HgTi (#129) was studied in r2SCAN+rVV10, where its calculated band gap equals 0.00 eV.
Within DFT (r2SCAN), Er2F3LaS3 (#129) (remark: 4f levels left out) is found to have a calculated band gap of 1.34 eV.